First-principles data

* Au₂Ag₇Ga₂(110) surface [C2/m], film 9.3 angstroms in thickness: HISS density of electronic states g(E) within roughly 0.2 eV on either side of the Fermi level 0.269 states/eV per atom
* Ti4Mo [P21/m], (001) surface, 8.0 Å film: r²SCAN+SOC (remark: doubtful: it includes the strain energy of another functional's geometry) E_surf 1.73 J/m^2
* InAlS2 [Ima2], (010) surface, 13.5 Å film: mBEEF (remark: doubtful: it includes the strain energy of another functional's geometry) E_surf 0.39 J/m^2
* Al2GeS [I-42d], (110) surface, 7.9 Å film: GW (G₀W₀@r²SCAN) calculated band-gap energy 1.85 eV
* L12 Pd3Sn [Pm-3m], Rh substituting for Sn, 1 in 8: N12-SX (remark: doubtful) total spin magnetic moment of the cell 0.013 μ_B, maximum atom-resolved spin moment 0.004 μ_B
* Cs₂PbSbH(010) surface [P2₁/m], film 11.6 angstroms in thickness: PBEsol+D3(BJ) (remark: doubtful: it includes the strain energy of another functional's geometry) E_surf 0.52 J/m^2
* TiVC [R3m]: PET-OMAD-S (machine-learned potential) G_VRH 48.65 GPa, Young's modulus (Voigt–Reuss–Hill average) 133.6 GPa, elastic modulus C11 320.5 GPa, elastic modulus C12 108.5 GPa, elastic modulus C13 120.2 GPa, elastic modulus C33 245.8 GPa
* LaCo₂SiN [Cmcm]: PBEsol density of electronic states g(E) within roughly 0.4 eV on either side of the Fermi level 0.788 states/eV per atom, DOS spin polarization near EF 5.68 %, G_VRH 83.28 GPa, Young's modulus (Voigt–Reuss–Hill average) 214.8 GPa, highest Γ-point phonon frequency of the simulation cell 731.8 cm^-1, maximum atom-resolved spin moment 0.339 μ_B
* Ta₂NbW₃ [Cmmm], neutral Ta antisite on the Nb site (TaNb), supercell size: 36 atoms: HSE06 density of electronic states g(E) within roughly 0.4 eV on either side of the Fermi level 0.633 states/eV per atom
* FeOsAl₄ [Pmc2₁]: rMGGAC density of electronic states g(E) within roughly 0.4 eV on either side of the Fermi level 0.433 states/eV per atom, DOS spin polarization near EF 4.91 %, maximum atom-resolved spin moment 1.803 μ_B
* Ag3Hg [Pm-3m], Sn substituting for Hg, 1 in 8: OFR2 density of electronic states g(E) within roughly 0.4 eV on either side of the Fermi level 0.274 states/eV per atom
* CdHg₄S₂Se₃ [Imm2], neutral native Hg interstitial (Hgᵢ), 30 atoms per supercell, pure elements as reference: r2SCAN energy of formation 1.77 eV
* V(001) surface [Fd-3m], film 6.3 angstroms in thickness: r2SCAN E_surf 2.84 J/m^2 [expt.: V (bcc, Im-3m): mean surface energy = 2.5 J/m²]
* Pa₃P₄ [I-43d], Se at the P position (SeP), 1 of 16 replaced: HSE12s density of electronic states g(E) within roughly 0.4 eV on either side of the Fermi level 0.747 states/eV per atom
* In₃Sn₅ [Pmmm]: PBEsol unit cell dimension a 4.515 Å, cell length b 4.526 Å, lattice constant c 10.24 Å
* GaP [R-3m], (0001) surface, 6.4 Å film: r2SCAN nearest-neighbor distance averaged over all atoms 2.240 Å, extent of the slab's atomic coordinates along the surface normal 5.253 Å, min. internuclear distance 2.240 Å
* KLi7O4 [P-43m]: RPA@r²SCAN (remark: doubtful: the cell and its end members may not have kept one structure) ΔE_mix vs. Fm-3m Li₂O and Fm-3m K₂O 234.7 meV atom⁻¹
* Ni₃Cu(11-20) surface [R-3m], film 6.2 angstroms in thickness: PBEsol E_surf 2.54 J/m^2
* ZrMoSi [Pnma]: HSE06 (remark: doubtful: it includes the strain energy of another functional's geometry) enthalpy of formation -0.81 eV atom⁻¹
* Ni₂B(311) surface [Fm-3m], film 8.7 angstroms in thickness: r2SCAN calculated band-gap energy 0.00 eV [expt.: bulk Ni2B (I4/mcm): band gap = 0 eV (metallic, no gap)]
* Mg₂AgAlS₄ [I-42m], Ca at the Mg position (CaMg), 1 of 16 replaced: HSE06 unit cell dimension a 5.749 Å, lattice constant c 10.79 Å, average distance from the dopant site to its 4 nearest neighbors 2.669 Å, relative variation of the volume per atom 1.033 %
* WPt₆Au [P4/mmm], Ga at the Au position (GaAu), 1 of 4 replaced: r²SCAN+SOC density of electronic states g(E) within roughly 0.4 eV on either side of the Fermi level 0.614 states/eV per atom
* Ca₂RhAl₃ [R-3m]: optB86b-vdW density of electronic states g(E) within roughly 0.4 eV on either side of the Fermi level 0.517 states/eV per atom
* B3 BeSe, I at the Se position (ISe), 1 of 27 replaced: r2SCAN unit cell dimension a 5.182 Å, average distance from the dopant site to its 4 nearest neighbors 2.520 Å, relative variation of the volume per atom 1.095 %